{"formula": "low-cristobalite SiO2(101) (single-silanol coverage: 4.9 nm⁻²)", "case": "band of the Si-O stretch of OH bonded to Si (mixed with the bend of OH bonded to Si; motion of the slab's own bonds; 4 modes per cell) at the reacting site before the step O-H* + Ru(EtCp)(dmpd) → O-Ru(EtCp)* + Hdmpd (dmpd = 2,4-dimethylpentadienyl), simulation cell of 1.6 nm²", "xc": "r2SCAN+rVV10", "mean bond length ⟨r⟩ of the stretching bonds [Å]": 1.630, "longitudinal Cartesian force constant between the bonded atoms [eV/Å²]": 26.4, "proportion of the band due to the named motion [%]": 50}
{"formula": "decomposition of surface-bound SiI to I* and Si* on Si-terminated Mo3Si (110)", "xc": "rev-vdW-DF2", "remark": "this method missed its lab check; the saddle has no imaginary mode on a rigid slab; the saddle is mainly another motion than the bond's breaking", "forward activation barrier from the adsorbed reactant [eV]": 0.15}
{"formula": "MoC", "sg": "P-6m2", "case": "Cu on C's site, rich limits set by the pure elements or spontaneous vacancies, ignoring other compounds", "xc": "optB86b-vdW on r2SCAN geometries", "remark": "not checked against measurements", "Cu impurity formation energy in the Mo-rich limit, referenced to bulk Cu [eV]": 5.01, "Cu impurity formation energy in the C-rich limit, referenced to bulk Cu [eV]": 5.46}
{"formula": "sinoite (Si2N2O)", "case": "(B_Si + H_i) complex, charge +1, spin 1/2, about C1 symmetry, nucleus: N with 1 B at 1.52 Å and 2 Si at 1.73 to 1.74 Å, 2.57 Å from the atom with the most spin", "xc": "r2SCAN on HSE06 geometries", "remark": "in a test radical the isotropic part was over 25% off the all-electron value", "isotropic hyperfine parameter A_iso of ¹⁴N [MHz]": 6.05, "nitrogen-14 anisotropic hyperfine parameter (A∥ − a)/2 [MHz]": 5.86}
{"formula": "the reaction H2* → 2 H* on Al/Ni-terminated NiAl(110)", "xc": "harmonic transition-state theory on RPBE//rev-vdW-DF2", "remark": "DFT didn't follow the whole path", "log10 k_fwd (s⁻¹) at 200 °C": 6.9, "log10 k_fwd (s⁻¹) at 300 °C": 7.5, "log10 k_fwd (s⁻¹) at 400 °C": 7.9, "common logarithm of the rate constant of the back reaction in s⁻¹ per site, at 300 °C and unit coverages": 7.3, "log10 of the reactive uptake coefficient per gas-surface collision at T = 300 °C": -4.6}
{"formula": "gas-phase dissociative electron attachment e⁻ + SeMe(SH) → Se(SH)⁻ + CH3", "xc": "ωB97M-V//ωB97X-D3(BJ)", "remark": "not checked against measurements", "thermodynamic threshold energy at 0 K [eV]": 0.46}
{"formula": "Co at the Σ7 (321)[-111] symmetric tilt grain boundary in fcc Rh", "case": "substituting for Rh, 3.7 solute atoms per nm²", "xc": "PBEsol + Landauer transport", "remark": "the same calculation in r2SCAN missed its lab check on pure metals' clean boundaries; what a magnetic solute adds depends strongly on the functional; may not be converged", "spin-up areal resistance [fΩ m²]": 0.894, "specific resistance for spin-down electrons [fΩ m²]": 1.02}
{"formula": "bare GaN(10-10)", "case": "reaction GeH4(g) → GeH3* + H* (dissociative adsorption; GeH3 goes to the N atom and H to the Ga atom) at two bonded surface atoms (bare Ga and bare N), surface supercell of 1.32 nm²", "xc": "rev-vdW-DF2//r2SCAN+rVV10", "remark": "not checked against measurements", "adsorption energy before reaction, E(adsorbed) − E(separated) [eV]": -0.39, "energy of reaction, from isolated reactants to product [eV]": -1.82, "ΔE_rxn from the separated reactants to the product, at the most favourable site found [eV]": -2.18}
{"formula": "a-In–Ga–Zn–O with cation ratio In:Ga:Zn = 1:1:2", "case": "18 Ga atoms, quenched sample no. 4, free of defects", "xc": "r²SCAN", "remark": "such values missed their lab check; a learned potential made the glass", "average absolute nuclear quadrupole coupling constant C_Q of ⁷¹Ga across all sites [MHz]": 15.2, "⟨abs(C_Q)⟩ of ⁷¹Ga over the 15 sites with 4 Ga–O bonds each [MHz]": 15.1, "⟨abs(C_Q)⟩ of ⁷¹Ga over the 3 sites with 5 Ga–O bonds each [MHz]": 15.8}
{"formula": "SiH3SiH2SiH2 adsorbed on Si-terminated ZrSi2(021) (axes c < a < b)", "xc": "rev-vdW-DF2", "shortest bond from adsorbate Si to surface Si [Å]": 2.32, "shortest Si-Zr distance (adsorbate Si, surface Zr) [Å]": 3.02, "shortest H-Zr distance (adsorbate H, surface Zr) [Å]": 2.10, "r_max(Si–H), adsorbate-internal bonds [Å]": 1.56, "length of the longest Si-Si bond within the adsorbed species [Å]": 2.36}
{"formula": "polar orthorhombic (Pca21) Hf0.5Zr0.5O2", "case": "(111) film at +1% biaxial strain, one quasi-random Hf16Zr16O64 cell, single domain, axis 1 the long one and 3 along the polarization as counted from fluorite", "xc": "r²SCAN", "remark": "not checked against measurements", "piezoelectric charge constant d33,f of a clamped film, perpendicular to the film plane [pm/V]": -2.01}
{"formula": "VSi2", "sg": "P6222, #180", "case": "shear displacement by [0001] across the (01-10) plane, d = 0.64 Å between the atomic planes on either side of the cut", "xc": "r²SCAN", "magnitude of the slip vector [Å]": 6.328}